{"compound": "Mg4Ba2GeSi3", "space_group": "P-4m2", "method": "DFT (r2SCAN)", "calculated band gap [eV]": 0.00}
{"compound": "SnSbAs", "space_group": "P3m1", "method": "r2SCAN+rVV10", "colour CIELAB (L*)": 96, "colour CIELAB (a*)": 0.00, "colour CIELAB (b*)": 0.00, "colour CIELAB (C*)": 0.00}
{"compound": "Mg8IrGe2 (magnesium iridium germanide)", "space_group": "C2/m", "method": "DFT (r2SCAN)", "nearest neighbours (Mg–Ir) [Å]": 2.66, "nearest neighbours (Mg–Ge) [Å]": 2.76}
{"compound": "Ca3Cu2Ga7 intermetallic", "space_group": "R-3m", "method": "DFT (r2SCAN)", "bulk modulus [GPa]": 69}
{"compound": "Sn2PSe", "space_group": "R-3m", "method": "DFT (r2SCAN)", "plasma frequency [eV]": 5.67, "rms Fermi velocity [×10⁵ m/s]": 7.87, "resistivity times mean free path [×10⁻¹⁶ Ω m²]": 13.4, "lowest plasma frequency [eV]": 5.57, "highest plasma frequency [eV]": 5.72, "resistivity times mean free path along best axis [×10⁻¹⁶ Ω m²]": 13.3}
{"compound": "Hg2TcO4 (mercury technetium oxide)", "space_group": "I-42m", "method": "r2SCAN+rVV10", "nearest neighbours (Tc–O) [Å]": 1.72, "nearest neighbours (Hg–O) [Å]": 2.79}
{"compound": "RbRhSe2O8", "space_group": "R-3", "method": "r2SCAN shifted to the HSE06 gap", "refractive index at 589 nm (across c)": 1.91, "refractive index at 589 nm (along c)": 1.87}
{"compound": "RbBiIn2Br6 (rubidium bismuth indium bromide)", "space_group": "R3", "method": "r2SCAN+rVV10", "electron mass (in the ab plane) [m_e]": 1.9, "electron mass (along c) [m_e]": 1.5}
{"compound": "Zr2Co3Ga intermetallic", "space_group": "P63/mmc", "method": "DFT (r2SCAN)", "volume [Å³ per atom]": 14.7}
{"compound": "MgRhSn", "space_group": "P-62m", "method": "DFT (r2SCAN)", "colour CIELAB (L*)": 77, "colour CIELAB (a*)": 2, "colour CIELAB (b*)": 15, "colour CIELAB (C*)": 15}
{"compound": "Al3Au2IrZrHf2", "space_group": "Amm2", "method": "DFT (r2SCAN)", "resistivity times mean free path along worst axis [×10⁻¹⁶ Ω m²]": 53.1}
{"compound": "Ti2Pd2GaAl", "space_group": "P-6m2", "method": "DFT (r2SCAN)", "states at the Fermi level per eV per atom of its element (Ti 3d)": 0.94, "states at the Fermi level per eV per atom of its element (Pd 4d)": 0.19, "states at the Fermi level per eV per atom of its element (Ga 4s)": 0.027, "states at the Fermi level per eV per atom of its element (Ga 4p)": 0.26, "states at the Fermi level per eV per atom of its element (Al 3p)": 0.31}